Calculated properties

Formula; Symmetry; Theory; Result
O₆Ta₂V; C2/m, #12; r²SCAN+U; "rms vibrational amplitude of O in the a direction at 298 K 0.082 Å; rms vibrational amplitude of O in the b direction at 298 K 0.090 Å; rms vibrational amplitude of oxygen in the c direction at 298 K 0.084 Å"
Sr2ZnP2; Ibam; r²SCAN+rVV10; "rms vibrational amplitude of P in the a direction at 298 K 0.100 Å; rms vibrational amplitude of P in the b direction at 298 K 0.093 Å; rms vibrational amplitude of phosphorus in the c direction at 298 K 0.091 Å"
neodymium orthoantimonate; P2₁/c, #14; r²SCAN; "rms vibrational amplitude of Nd in the a direction at 298 K 0.084 Å; rms vibrational amplitude of Nd in the b direction at 298 K 0.067 Å; rms vibrational amplitude of neodymium in the c direction at 298 K 0.060 Å; rms vibrational amplitude of Sb in the a direction at 298 K 0.058 Å; rms vibrational amplitude of Sb in the b direction at 298 K 0.058 Å; rms vibrational amplitude of antimony in the c direction at 298 K 0.052 Å"
BLiSi₂; P4₂/nmc, #137; r²SCAN; "rms vibrational amplitude of lithium in the c direction at 298 K 0.113 Å; Li RMS displacement ⊥ c at 298 K 0.126 Å; rms vibrational amplitude of silicon in the c direction at 298 K 0.065 Å; Si RMS displacement ⊥ c at 298 K 0.066 Å; rms vibrational amplitude of boron in the c direction at 298 K 0.074 Å; B RMS displacement ⊥ c at 298 K 0.067 Å"
MgO₆RuSb; P4₂nm, #102; r²SCAN; "rms vibrational amplitude of magnesium in the c direction at 298 K 0.060 Å; Mg RMS displacement ⊥ c at 298 K 0.072 Å; rms vibrational amplitude of ruthenium in the c direction at 298 K 0.046 Å; Ru RMS displacement ⊥ c at 298 K 0.052 Å; rms vibrational amplitude of antimony in the c direction at 298 K 0.048 Å; Sb RMS displacement ⊥ c at 298 K 0.054 Å"
Ba₂F₂Fe₂OSe₂; I4/mmm, #139; r²SCAN; "rms vibrational amplitude of barium in the c direction at 298 K 0.102 Å; Ba RMS displacement ⊥ c at 298 K 0.086 Å; rms vibrational amplitude of iron in the c direction at 298 K 0.109 Å; Fe RMS displacement ⊥ c at 298 K 0.102 Å; rms vibrational amplitude of oxygen in the c direction at 298 K 0.131 Å; O RMS displacement ⊥ c at 298 K 0.087 Å"
FeGaMnO₄; Imma, #74; r²SCAN+U; "rms vibrational amplitude of Mn in the a direction at 298 K 0.072 Å; rms vibrational amplitude of Mn in the b direction at 298 K 0.075 Å; rms vibrational amplitude of manganese in the c direction at 298 K 0.073 Å; rms vibrational amplitude of Fe in the a direction at 298 K 0.073 Å; rms vibrational amplitude of Fe in the b direction at 298 K 0.066 Å; rms vibrational amplitude of iron in the c direction at 298 K 0.070 Å"
Na2UF6; P-3; r²SCAN+U; "rms vibrational amplitude of sodium in the c direction at 298 K 0.190 Å; Na RMS displacement ⊥ c at 298 K 0.126 Å; rms vibrational amplitude of uranium in the c direction at 298 K 0.073 Å; U RMS displacement ⊥ c at 298 K 0.072 Å; rms vibrational amplitude of fluorine in the c direction at 298 K 0.118 Å; F RMS displacement ⊥ c at 298 K 0.111 Å"